Q: What does r2SCAN meta-GGA give for Sr5Si2N6 (P2_12_12_1)?
A: The bulk modulus K is 83 GPa.

Q: What does r2SCAN+rVV10 give for Y2Cu2Ge3 (Cmcm)?
A: The surface energy γ of the lowest-energy face in its most stable termination is 0.81 J m-2 and the work function ϕ of the energetically favoured termination of the easiest-to-form crystal face is 4.22 eV.

Task: estimate the r2SCAN+rVV10 result for YInS2 (R-3m).
Answer: calculated electronic band gap 1.2 eV

Q: What does r2SCAN+rVV10 give for the Ta3Ga2N (2 2 1) surface (P4_132)?
A: The specific surface energy is 2.3 J m-2.

Task: estimate the HSE06 hybrid DFT result for ThNI (P4/nmm).
Answer: calculated smallest valence-to-conduction band separation at the same k-point 3.76 eV

Task: estimate the r2SCAN, against HSE06's band edges result for F_i in orthorhombic BaGeO3.
Answer: donor ionisation energy (E_C − E_D) 4.69 eV, energy separation between the deepest defect level and the nearest band edge 1.52 eV and defect acceptor level above the valence band edge 1.52 eV

Q: What does r2SCAN+rVV10 give for the PN5S3F2 (05-51) surface (R3m)?
A: The specific surface energy is 0.1 J m-2.

Q: What does r2SCAN meta-GGA give for the U2GaAl3 (01-15) surface (R-3m)?
A: The specific surface energy is 1.4 J m-2.